Simulation summary

Task: estimate the transition-state theory on rev-vdW-DF2//r2SCAN+rVV10 result for the reaction Mg (adatom) + In (top layer) → Mg (top layer) + In (adatom) (an adatom's exchange into the top layer) on bare InP(110) surface (1.47 nm² cell) (remark: not checked against measurements; its electronic state is in doubt).
Answer: log10 of k in 1/s for the activated step at a temperature of 400 °C 7.6, log10 of k in 1/s for the activated step at a temperature of 550 °C 8.6 and log10 of k in 1/s for the activated step at a temperature of 700 °C 9.3

Task: estimate the transition-state theory on rev-vdW-DF2//r2SCAN+rVV10 result for the reaction N-H* + SiMe2(NMe2)2 → N-SiMe(NMe2)2* + CH4 (first ligand exchange) on β-Si<sub>3</sub>N<sub>4</sub>(0001) with mixed NH<sub>2</sub> (6.0 per nm²) and NH (6.0 per nm²) termination (1.50 nm² cell) (remark: r2SCAN+rVV10 missed its lab check on barriers).
Answer: log10 of the rate coefficient in s⁻¹ for crossing the barrier out of the adsorbed state at 100 °C -23.3, log10 of the rate coefficient in s⁻¹ for crossing the barrier out of the adsorbed state at 200 °C -15.9, log10 of the rate coefficient in s⁻¹ for crossing the barrier out of the adsorbed state at 300 °C -11.1 and log10 of the rate coefficient in s⁻¹ for crossing the barrier out of the adsorbed state at 400 °C -7.7

Q: What does transition-state theory on RPBE//r2SCAN+rVV10 give for the reaction SiH2Cl* + H* → SiH2* + HCl(g) (elimination from an adsorbed fragment; the group's Cl leaves with the other site's H, and its Si atom bonds to that site) at neighbouring atoms of two dimers in one row (Si-SiH2Cl and Si-H) on otherwise H-terminated Si(001)-(2×1) (2.36 nm² cell) (remark: not checked against measurements)?
A: The log₁₀ of the first-order rate constant for crossing the barrier from the start of the path, in s⁻¹, at 400 °C is -6.2, the log₁₀ of the first-order rate constant for crossing the barrier from the start of the path, in s⁻¹, at 600 °C is -1.7, the log₁₀ of the first-order rate constant for crossing the barrier from the start of the path, in s⁻¹, at 800 °C is 1.1 and the log₁₀ of the first-order rate constant for crossing the barrier from the start of the path, in s⁻¹, at 1000 °C is 3.1.

Task: estimate the transition-state theory on rev-vdW-DF2//r2SCAN+rVV10 result for the reaction GaCl3(g) → GaCl2* + Cl* (dissociative adsorption; the two halves go to opposite ends of two neighbouring dimers) at whichever two nearby dimer atoms give the lowest path (bare Ge and bare Ge) on clean Ge(001)-(2×1) (2.56 nm² cell) (remark: r2SCAN+rVV10 missed its lab check on barriers; a higher saddle may lie on the way; a lower path may exist).
Answer: log10 of the rate coefficient in s⁻¹ for crossing the barrier out of the adsorbed state at 300 °C 8.3, log10 of the rate coefficient in s⁻¹ for crossing the barrier out of the adsorbed state at 400 °C 8.9 and log10 of the rate coefficient in s⁻¹ for crossing the barrier out of the adsorbed state at 500 °C 9.3

Q: What does transition-state theory on rev-vdW-DF2//r2SCAN+rVV10 give for the reaction O-AlMe2* + O3 → O-AlMe(CH2-OOOH)* (oxidant's insertion; following O-H* + AlMe3 → O-AlMe2* + CH4; the grafted Al is bonded to one O and one OH of the surface) on α-cristobalite SiO2(101) with 4.9 single silanols per nm² (1.63 nm² cell) (remark: not checked against measurements; a lower path may exist; one determinant describes ozone poorly)?
A: The log10 of the rate coefficient in s⁻¹ for crossing the barrier out of the adsorbed state at 300 °C is 5.3 and the log10 of the rate coefficient in s⁻¹ for crossing the barrier out of the adsorbed state at 400 °C is 6.3.

Q: What does transition-state theory on RPBE//r2SCAN+rVV10 give for the etch step (*Si)SiCl3 + *Ge-Cl → *Si-*Ge + SiCl4(g), where the two that stay were already bonded before the step (SiCl4 leaving, with a neighbour's Cl; once the site has reacted with 2 HCl) on Si0.5Ge0.5(100)-(2×1), with one Cl on each dimer atom (1.22 nm² cell) (remark: r2SCAN+rVV10 missed its lab check on barriers; includes the strain of a crowded layer; one random arrangement of the alloy)?
A: The log10 of the rate constant of the barrier-crossing step at 25 °C, with k in s⁻¹ is 2.9, the log10 of the rate constant of the barrier-crossing step at 250 °C, with k in s⁻¹ is 7.4 and the log10 of the rate constant of the barrier-crossing step at 600 °C, with k in s⁻¹ is 9.8.

Task: estimate the transition-state theory on r2SCAN+rVV10 result for the reaction Si2H6(g) → Si2H5* + H* (dissociative adsorption) at the two atoms of one dimer (bare Ge and bare Ge) on clean Si<sub>0.75</sub>Ge<sub>0.25</sub>(001)-(2×1), coherently strained to the Si lattice constant (−1.0%) (2.36 nm² cell) (remark: this method missed its lab check on barriers; one random arrangement of the alloy).
Answer: log10 of the rate coefficient in s⁻¹ for crossing the barrier out of the adsorbed state at 800 °C 9.6 and log10 of the rate coefficient in s⁻¹ for crossing the barrier out of the adsorbed state at 1000 °C 10.0

Q: What does transition-state theory on ωB97M-V//r2SCAN+rVV10 give for the reaction N-H* + TiCl4 → N-TiCl3* + HCl (first ligand exchange) on AlN(10-10) passivated with NH<sub>2</sub> on Al and H on N, one on each top-layer atom (0.93 nm² cell) (remark: r2SCAN+rVV10 missed its lab check on barriers; other bonds change too; the products lie above the transition state)?
A: The log10 of the rate coefficient in s⁻¹ for crossing the barrier out of the adsorbed state at 100 °C is 4.1, the log10 of the rate coefficient in s⁻¹ for crossing the barrier out of the adsorbed state at 200 °C is 5.8, the log10 of the rate coefficient in s⁻¹ for crossing the barrier out of the adsorbed state at 300 °C is 7.0 and the log10 of the rate coefficient in s⁻¹ for crossing the barrier out of the adsorbed state at 400 °C is 7.8.

Q: What does transition-state theory on HSE06-D3(BJ)//r2SCAN+rVV10 give for the reaction Mg(C5H5)2(g) + NH2* → NH(MgC5H5)* + C5H6(g) (exchange with a surface group; the two bonds swap partners) at a surface Ga atom on otherwise hydrogen-covered Al<sub>0.25</sub>Ga<sub>0.75</sub>N(0001) surface (H on three top atoms in four, a neighbouring Ga bears H, 1.04 nm² cell) (remark: not checked against measurements; a higher saddle may lie on the way; one random arrangement of the alloy; the saddle covers only a later part of the step; the surface rearranged as it relaxed)?
A: The log₁₀ of the first-order rate constant for crossing the barrier from the start of the path, in s⁻¹, at 700 °C is 3.4, the log₁₀ of the first-order rate constant for crossing the barrier from the start of the path, in s⁻¹, at 900 °C is 5.2 and the log₁₀ of the first-order rate constant for crossing the barrier from the start of the path, in s⁻¹, at 1100 °C is 6.5.

Task: estimate the transition-state theory on r2SCAN+rVV10 result for the reaction O-H* + (O)2Hf(NEtMe)2* → (O)3Hf(NEtMe)* + HNEtMe (later ligand exchange; following O-H* + Hf(NEtMe)4 → O-Hf(NEtMe)3* + HNEtMe and then O-H* + O-Hf(NEtMe)3* → (O)2Hf(NEtMe)2* + HNEtMe; the grafted Hf is bonded to three O of the surface) on hydroxylated monoclinic HfO<sub>2</sub>(001) with 7.6 bridging OH/nm² (1.06 nm² cell) (remark: this method missed its lab check on barriers; may be largely strain).
Answer: log10 of k in 1/s for the activated step at a temperature of 100 °C 3.2, log10 of k in 1/s for the activated step at a temperature of 200 °C 5.3, log10 of k in 1/s for the activated step at a temperature of 300 °C 6.7 and log10 of k in 1/s for the activated step at a temperature of 400 °C 7.7

Task: estimate the transition-state theory on RPBE//r2SCAN+rVV10 result for the etch step *MoOF2 + *F → MoOF3(g) (the Mo is an adatom, and takes F from the terrace) on Mo(110) with 3.6 F per nm² on its terrace (1.12 nm² cell) (remark: not checked against measurements; the products lie above the transition state).
Answer: log10 of the rate constant of the barrier-crossing step at 25 °C, with k in s⁻¹ 6.0, log10 of the rate constant of the barrier-crossing step at 250 °C, with k in s⁻¹ 8.7 and log10 of the rate constant of the barrier-crossing step at 600 °C, with k in s⁻¹ 10.2

Q: What does transition-state theory on rev-vdW-DF2//r2SCAN+rVV10 give for the ligand transfer F* + GaCl3 → Cl* + GaFCl2, which hands Cl to a top Ga atom (originally bonded to 3 F and 2 O) on fluorinated β-Ga<sub>2</sub>O<sub>3</sub>(010) with 11.6 F/nm² (1.37 nm² cell) (remark: r2SCAN+rVV10 missed its lab check on barriers; a higher saddle may lie on the way; a lower path may exist; the products lie above the transition state; the surface is metastable, as it has a lower form)?
A: The log10 of the unimolecular rate constant in s⁻¹ at 150 °C, adsorbed state to transition state is 4.2, the log10 of the unimolecular rate constant in s⁻¹ at 250 °C, adsorbed state to transition state is 5.9 and the log10 of the unimolecular rate constant in s⁻¹ at 350 °C, adsorbed state to transition state is 7.0.